SrPbH2O2ClBr (P3m1) (+1.6% uniaxial strain along [11-20]) was studied in GLLB-SC, where its hole mass (harmonic mean over directions) equals 2.132 m_e.
Within HISS, monoclinic C₆H₄BCl₃N₂Se (No. 12) (external pressure of 1.5 GPa) (remark: doubtful) is found to have a hole mass (harmonic mean over directions) of 1.772 m_e.
Within DFT-r2SCAN, triclinic C₄H₁₀Se (No. 1) (biaxially strained by +1% in the (010) plane) is found to have a hole mass (harmonic mean over directions) of 4.040 m_e.
Within MVS, rhombohedral Zn₃InAlSe₆ (No. 146) (+3% (0001) biaxial strain, out-of-plane dimension fixed) is found to have a hole mass (harmonic mean over directions) of 0.686 m_e.
CaCdOS (P63mc) (+1.5% uniaxial strain along [0001], other dimensions held) was studied in DFT (LDA), where its hole mass (harmonic mean over directions) equals 0.479 m_e.
monoclinic C₇H₆Cl₄N₂O₂ (No. 9) (external pressure of 4 GPa) was studied in r2SCAN+D3(BJ) (remark: doubtful: two programs disagree under rVV10), where its hole mass (harmonic mean over directions) equals 4.973 m_e.
Within DFT-PBEsol, rhombohedral Al₆GaP₄As₃ (No. 160) (+1.6% (0001) biaxial strain, out-of-plane dimension fixed) is found to have a hole mass (harmonic mean over directions) of 0.276 m_e, an energy relative to the unstrained cell of 6.446 meV/atom and a mean in-plane stress, positive in tension of 2.958 GPa.
monoclinic C₆Cl₃F₃ (No. 15) was studied in rev-vdW-DF2 (remark: doubtful), where its hole mass (harmonic mean over directions) equals 6.141 m_e.
Within BLYP, monoclinic Sc₃GaAl₂N₆ (No. 8) is found to have a hole mass (harmonic mean over directions) of 0.630 m_e.
Within r2SCAN+D3(BJ), triclinic C₂₀H₁₀I₈O₄ (No. 2) is found to have a hole mass (harmonic mean over directions) of 1.596 m_e.
monoclinic Ga₄Te₂SeS (No. 6) (ε_[010] = -1%, uniaxial) was studied in rev-vdW-DF2 (remark: doubtful: the gap is so narrow that the bands may be inverted), where its hole mass (harmonic mean over directions) equals 0.177 m_e.
Within DFT-r2SCAN, tetragonal K₂SCl₄I₂ (No. 139) is found to have a hole mass (harmonic mean over directions) of 1.082 m_e.
orthorhombic C₄H₄I₂ZnN₂ (No. 74) (external pressure of 3 GPa) was studied in r2SCAN+D3(BJ), where its hole mass (harmonic mean over directions) equals 0.520 m_e.
rhombohedral KInF₃ (No. 146) was studied in DFT-r2SCAN (remark: doubtful), where its hole mass (harmonic mean over directions) equals 2.197 m_e.
Within DFT-r2SCAN, monoclinic Cd₄In₂AsPN₈ (No. 6) is found to have a hole mass (harmonic mean over directions) of 1.149 m_e.
cubic Sr₂AlNbO₆ (No. 225) (biaxially strained by +1.5% in the (001) plane) was studied in DFT-HSE06 (remark: doubtful), where its hole mass (harmonic mean over directions) equals 1.142 m_e.
Within DFT-r2SCAN, trigonal In₃AlP₃As (No. 156) is found to have a hole mass (harmonic mean over directions) of 0.220 m_e.
Within DFT-PBEsol, orthorhombic Cs₂FeSe₂ (No. 72) (remark: doubtful) is found to have a hole mass (harmonic mean over directions) of 1.393 m_e.
Within MVS, monoclinic Cd₂Hg₂Se₃S (No. 6) is found to have a hole mass (harmonic mean over directions) of 0.304 m_e and a median energy of the optical transitions of 5.774 eV.
rhombohedral Al₈PAs₅Sb₂ (No. 160) (biaxially strained by -1% in the (112̄0) plane) was studied in DFT-PBEsol (remark: doubtful: the gap is so narrow that the bands may be inverted), where its hole mass (harmonic mean over directions) equals 0.273 m_e.
Within DFT-PBEsol, HfO2 (Pca21) (-0.75% uniaxial strain along [001]) is found to have a hole mass (harmonic mean over directions) of 2.012 m_e, an energy relative to the unstrained cell of 0.648 meV/atom and a uniaxial stress, positive in tension of -2.476 GPa.
orthorhombic BeCd₃SeTe₃ (No. 38) was studied in TASK, where its hole mass (harmonic mean over directions) equals 0.318 m_e.
triclinic C₈H₈OS₂ (No. 2) was studied in r2SCAN+D3(BJ), where its hole mass (harmonic mean over directions) equals 4.223 m_e.
monoclinic B₆P₅As (No. 8) (shear strain of +2.25% between the [001] and [010] directions) was studied in DFT-r2SCAN, where its hole mass (harmonic mean over directions) equals 0.264 m_e, its energy relative to the unstrained cell equals 3.268 meV/atom and its shear stress equals 3.888 GPa.
Within DFT-r2SCAN, monoclinic Tl₂CaMn₂Te₄ (No. 12) (remark: doubtful) is found to have a hole mass (harmonic mean over directions) of 0.522 m_e.
monoclinic BaSb₃ (No. 14) was studied in DFT-PBEsol (remark: doubtful: the gap is so narrow that the bands may be inverted), where its hole mass (harmonic mean over directions) equals 0.413 m_e.
Within DFT (LDA), rhombohedral Na₂HgMnCl₆ (No. 146) (remark: doubtful) is found to have a hole mass (harmonic mean over directions) of 1.218 m_e.
monoclinic KAgHgS₂ (No. 12) (biaxially strained by +3% in the (010) plane) was studied in DFT-PBEsol (remark: doubtful), where its hole mass (harmonic mean over directions) equals 0.217 m_e.
Within DFT-r2SCAN, monoclinic ScMnF₅ (No. 15) (remark: doubtful) is found to have a hole mass (harmonic mean over directions) of 2.413 m_e.
LaAlF6 (Fm-3m) (+2% uniaxial strain along [110], other dimensions held) was studied in rSCAN (remark: doubtful), where its hole mass (harmonic mean over directions) equals 5.700 m_e.
orthorhombic Na₂PtS₂ (No. 71) (ε_[010] = +0.8%, uniaxial) was studied in optPBE-vdW, where its hole mass (harmonic mean over directions) equals 1.226 m_e, its energy relative to the unstrained cell equals 0.212 meV/atom and its uniaxial stress, positive in tension equals 0.568 GPa.
orthorhombic B₂PN (No. 38) was studied in mTASK, where its hole mass (harmonic mean over directions) equals 0.601 m_e and its median energy of the optical transitions equals 5.642 eV.